Crystal, Space group, Method, ΔHf [eV atom⁻¹]
tetragonal V₃MoN₄, P4̄m2, r2SCAN, -0.97